Calculated properties

Crystal & Case & Functional & Remark & Result \\
\hline
Ir–ring bond cleavage in Ir(cyclo[CCHCHCHCH])(CO)2* on Ir(100) to give adsorbed Ir(CO)2 and adsorbed cyclo[CCHCHCHCH] & - & optB88-vdW//rev-vdW-DF2 & this method puts whole depositions too far uphill; an adsorbate's ring lies on the surface, and has nearly left its metal & reaction energy at infinite separation of the adsorbed species 0.45 eV \\
clean (111) surface of gold & etch step Cl2(g) → Cl (on 2 Au) + Cl (on 3 Au) (Cl2 breaking its Cl-Cl bond), surface area of 1.16 nm² per cell & rev-vdW-DF2//r2SCAN+rVV10 & not checked against measurements & E(product) − E(separated reactants) -2.13 eV \\
reaction Hf(N(CH3)2)3Cp(NH)* → Hf(N(CH3)2)3(Cp)* + NH* on Hf/N-terminated HfN(100) & - & RPBE//rev-vdW-DF2 & this method puts whole depositions too far uphill & reaction energy at infinite separation of the adsorbed species 1.81 eV \\
CH2CCHC* dissociation to CHCCHC* + H* at the (100) surface of rhodium & - & r2SCAN+rVV10//rev-vdW-DF2 & not checked against measurements & reaction energy at infinite separation of the adsorbed species -0.46 eV \\
Ge(001)-(2×1):H surface, apart from the reacting sites & reaction Br* + H* → HBr(g) (recombinative desorption) at facing atoms of two dimer rows (Ge-Br and Sn-H), A = 2.56 nm² per surface cell & HSE06-D3(BJ)//r2SCAN+rVV10 & not checked against measurements; a state with two lone dangling bonds may have a lower, spin-polarized form & reaction energy to the separated products 2.34 eV \\
surface reaction CH3OH_ads → CH3_ads + OH_ads on Mo5Si3(110), Si termination & - & RPBE//rev-vdW-DF2 & not checked against measurements & reaction energy at infinite separation of the adsorbed species -1.35 eV \\
decomposition of Al(CH3)* to Al* + CH3* over Pt(111) & - & rev-vdW-DF2 & this method puts whole depositions too far uphill & reaction energy at infinite separation of the adsorbed species 0.55 eV \\
clean Ge(001)-(2×1) apart from the reaction site & reaction CH(CH3)2* → H* + C3H6(g) (β-hydride elimination; the group's β H atom goes to a surface Ge atom that is two bonds from its site) at the two atoms of one dimer (Ge-CH(CH3)2 and Ge-H), A = 2.56 nm² per surface cell & RPBE//r2SCAN+rVV10 & not checked against measurements & reaction energy to the separated products 1.13 eV; reaction energy to the adsorbed products, before desorption 1.11 eV; desorption energy of the gas-phase product 0.01 eV \\
reaction Si2H6* + F* → SiH3SiH2* + HF* on Si-terminated PtSi(011) (axes b < a < c) precovered with 5.1 F per nm² & in-plane cell area 1.58 nm² & r2SCAN+rVV10//rev-vdW-DF2 & not checked against measurements; it may split as it lands; the surface itself rearranges & reaction energy at infinite separation of the adsorbed species 0.60 eV \\
the reaction Al(CH3CH(CH2)CH3)2Cl* → Al(CH3CH(CH2)CH3)2* + Cl* on Al-terminated NiAl(100) & - & rev-vdW-DF2 & this method puts whole depositions too far uphill & reaction energy at infinite separation of the adsorbed species -0.22 eV \\
the reaction cyclo[C(CH3)(SiI2)CHCHCHCH]* → (MeCp)* + SiI2* on Si-terminated ZrSi2(021) (axes c < a < b) & - & optB88-vdW//rev-vdW-DF2 & not checked against measurements & reaction energy at infinite separation of the adsorbed species -0.75 eV \\
β-Si3N4(0001) with 6.0 NH2 and 6.0 NH per nm² & reaction N-GaMe2* + NH3 + NH3 → N-GaMe(NH2)* + CH4 + NH3 (co-reactant's ligand exchange; following N-H* + GaMe3 → N-GaMe2* + CH4; the grafted Ga is bonded to one N and one NH2 of the surface), 1.50 nm² cell & rev-vdW-DF2//r2SCAN+rVV10 & not checked against measurements; other bonds change too & net energy change from isolated reactants to isolated products -0.61 eV; joint desorption energy of the two gaseous products 0.37 eV \\
amorphous HfSiO4 & reaction Si-O + NH3 → Si-NH2 + H-O of one molecule with one Si-O bond, lowest found in a search over such bonds & rev-vdW-DF2 on r2SCAN+rVV10 geometries & the same calculation in r2SCAN+rVV10 missed its lab check on reaction energies; a learned potential made the glass; the search is unsure in glasses with a metal & overall reaction energy from the free gas molecule and guest-free glass to the product (negative if downhill) -0.54 eV \\
diamond(100)-(2×1) with H on both atoms of every dimer, one each & etch step (*C)2(*CH)CH → the surface without it + CH2(g) (CH2 leaving, with its neighbour's H), surface area of 1.01 nm² per cell & ωB97M-V//r2SCAN+rVV10 & r2SCAN+rVV10 missed its lab check on desorption; for the first to leave a perfect terrace; its electronic state is in doubt; other bonds change too & reaction energy to the separated products 11.44 eV \\
Si30B8O72 glass (a borosilicate with cation ratio B:Si = 4:15) & reaction B-O + HCl → B-Cl + H-O of one molecule with one B-O bond, mean value for 3 representative bonds & PBE0-D3(BJ) on r2SCAN+rVV10 geometries & the same calculation in r2SCAN+rVV10 missed its lab check on reaction energies; the glass is a bond-switching model; at some sites the attacked bond doesn't fully break & overall reaction energy from the free gas molecule and guest-free glass to the product (negative if downhill) 0.57 eV \\
amorphous phase of InGaZnO4 & reaction Zn-O + H2 → Zn-H + H-O of one molecule with one Zn-O bond, one representative site: d(Zn–O) = 2.05 Å, attacked Zn neighbors 5 O, leaving O neighbors 2 In + 2 Zn, ∠Zn–O–X = 94°, 101°, 118° from this bond & rev-vdW-DF2 on r2SCAN+rVV10 geometries & the same calculation in r2SCAN+rVV10 missed its lab check on reaction energies; a learned potential made the glass; other bonds change too; the search is unsure in glasses with a metal; reducing the cations instead may be far more favourable & overall reaction energy from the free gas molecule and guest-free glass to the product (negative if downhill) 1.23 eV \\
dissociation of CHCHCHC* into CCHCHC* and H* on Si-terminated hexagonal MoSi2(10-11) & - & RPBE//rev-vdW-DF2 & not checked against measurements & reaction energy at infinite separation of the adsorbed species 0.33 eV \\
O3(ads) → O2(ads) + O(ads) on Ru(10-15) with 2.2 nm⁻² of preadsorbed trimethylenemethane & 1.35 nm² cell, tmm: trimethylenemethane & optB88-vdW//rev-vdW-DF2 & not checked against measurements; an adsorbed state may be short-lived; it may split as it lands; the layer rearranges into a lower form than its reference; the layer has a lower arrangement that the search missed; the search may have missed a lower arrangement of the layer & reaction energy at infinite separation of the adsorbed species -3.34 eV \\
reaction Ta(Cp)* → Ta(cyclo[CCHCHCHCH])* + H* on Si-terminated TaSi2(10-12) precovered with 11.8 Si per nm² & in-plane cell area 1.53 nm² & r2SCAN+rVV10//rev-vdW-DF2 & this method puts whole depositions too far uphill & reaction energy at infinite separation of the adsorbed species 0.13 eV \\
conversion of adsorbed TiF4 and adsorbed SiCl3 into adsorbed TiF3 and adsorbed SiCl3F on Si/Ti-terminated Ti5Si3(0001) & - & RPBE//rev-vdW-DF2 & this method puts whole depositions too far uphill; the program warned about an electronic state & reaction energy at infinite separation of the adsorbed species 0.39 eV \\
CH3CH(CH2)CH3 ligand loss, Al(CH3CH(CH2)CH3)F2* → AlF2* + CH3CH(CH2)CH3*, on the Al/Ru-terminated (110) face of RuAl & - & RPBE//rev-vdW-DF2 & this method puts whole depositions too far uphill & reaction energy at infinite separation of the adsorbed species -0.14 eV \\
organosilicate glass (SiCOH) with one methyl group to three Si (modelled as Si30C10O55H30) & reaction Si-CH3 + CH3OH → Si-OCH3 + CH4 of one molecule with one Si-CH3 bond, at one 1.83 Å bond picked as typical, with the attacked Si bonded to O at 1.61, O at 1.63, O at 1.65 and C at 1.83 Å, and the leaving C to 3 H and 1 Si at angles of 110°, 111° and 112° to the bond & rev-vdW-DF2 on r2SCAN+rVV10 geometries & the same calculation in r2SCAN+rVV10 missed its lab check on reaction energies; the glass is a bond-switching model & net reaction energy (zero at infinitely separated molecule and glass, byproduct evolved as free gas, exothermic negative) -1.14 eV \\
SiH2Cl2* → SiHCl2* + H* on Ni/Si-terminated NiSi(111) with 1.9 Me-amd per nm² & 1.54 nm² cell, Me-amd: N,N'-dimethylacetamidinate & r2SCAN+rVV10//rev-vdW-DF2 & not checked against measurements; an adsorbed state may be short-lived; the layer rearranges into a higher form than its reference, and a lower one may exist; the search may have missed a lower arrangement of the layer & reaction energy at infinite separation of the adsorbed species -1.26 eV \\
CH3N(CH2)CH2* → CH2NCH2* + CH3* on the Al/Cu-terminated η2-CuAl(001) surface, indexed with b < c < a & - & rev-vdW-DF2 & not checked against measurements & reaction energy at infinite separation of the adsorbed species -0.29 eV \\
a-SiO2 (4.1 OH/nm²) & reaction O-H* + O-Ti(OEt)3* → (O)2Ti(OEt)2* + EtOH (later ligand exchange; following O-H* + Ti(OEt)4 → O-Ti(OEt)3* + EtOH; the grafted Ti is bonded to one O of the surface), in-plane supercell area of 1.45 nm² & RPBE//r2SCAN+rVV10 & not checked against measurements; one patch of a glass that a learned potential made & reaction energy, separated-product limit, at the best site found 0.36 eV \\
c-[C(CH3)(NCH3)N(CH3)Si]* → SiC(CH3)(NCH3)2* on Ni(111) & - & rev-vdW-DF2 & not checked against measurements; a bond is so stretched that an adsorbate may be little more than its pieces & reaction energy at infinite separation of the adsorbed species 1.17 eV \\
SiH2I2* → SiHI2* + H* step on Si-terminated CoSi2(111) at a CO precoverage of 3.6 nm⁻² & in-plane cell area 1.12 nm² & RPBE//rev-vdW-DF2 & not checked against measurements & reaction energy at infinite separation of the adsorbed species -0.29 eV \\
(100) surface of β-ZrF4 & ligand transfer F* + Al(CH3)3 → CH3* + AlF(CH3)2, which hands CH3 to a top Zr atom (originally bonded to 6 F; already with 1 CH3 in place of as many F), surface area of 1.54 nm² per cell & rev-vdW-DF2//r2SCAN+rVV10 & not checked against measurements; the product has a lower form & energy of reaction between the separated reactants and the separated products 0.82 eV; desorption energy of the volatile product 1.26 eV \\
surface reaction Si2H6_ads → SiH3SiH2_ads + H_ads on Mo(110) with 7.1 × 10¹⁴ cm⁻² of preadsorbed F & in-plane cell area 1.12 nm² & RPBE//rev-vdW-DF2 & not checked against measurements; the layer rearranges into a higher form than its reference, and a lower one may exist; an adsorbate has partly split; an adsorbed state may be short-lived; it may split as it lands & reaction energy at infinite separation of the adsorbed species -0.03 eV \\
forward step from cyclo[CH2CH2CH2CH2CH]* to cyclo[CH2CH2CH2CHCH]* + H* on the Al/Cu-terminated (101) surface of θ-CuAl2 & - & RPBE//rev-vdW-DF2 & not checked against measurements & reaction energy at infinite separation of the adsorbed species 0.40 eV \\
InN (10-10) surface, otherwise clean & reaction OH* → O* + H* (decomposition of an adsorbed fragment; the group's H moves to a surface N atom that is three or more bonds from its site, and its O atom bonds to a surface In atom that is two bonds from its site) at two bonded surface atoms (In-OH and N-H), A = 1.61 nm² per surface cell & RPBE//r2SCAN+rVV10 & not checked against measurements & reaction energy, E(products) − E(reactants) 0.25 eV; reaction energy for forming the product at the most favourable site found -0.11 eV \\
amorphous phase of SnO2 & reaction Sn-O + H2O → Sn-OH + H-O of one molecule with one Sn-O bond, minimum encountered when sampling such bonds & r2SCAN on r2SCAN+rVV10 geometries & the same calculation in r2SCAN+rVV10 missed its lab check on reaction energies; a learned potential made the glass; the search is unsure in glasses with a metal; the attacked bond doesn't fully break & overall reaction energy from the free gas molecule and guest-free glass to the product (negative if downhill) -1.38 eV \\